Simulation summary

Task: estimate the r²SCAN result for an O atom (neighbours Ga at 1.86 Å (which has 4 O), Ga at 1.96 Å (5 O), Zn at 2.09 Å (4 O), In at 2.61 Å (5 O); 3.42 Å from the defect) at an O vacancy holding two H (charge +1; as H2; the missing O was bonded to 2 In and 1 Ga; nearest metals In at 2.1 Å, Ga at 2.3 Å, In at 3.0 Å, Ga at 3.7 Å and Ga at 3.8 Å) in InGaZnO4 in the amorphous phase (remark: not checked against measurements; a learned potential made the glass; it may ionize in a larger cell; this form is never the stable one in HSE06).
Answer: ¹⁷O isotropic hyperfine coupling constant -69.3 MHz, principal value of A(¹⁷O) with the smallest magnitude -63.8 MHz, intermediate-magnitude principal value of the ¹⁷O hyperfine tensor -63.9 MHz and largest-magnitude principal value of the ¹⁷O hyperfine tensor -80.0 MHz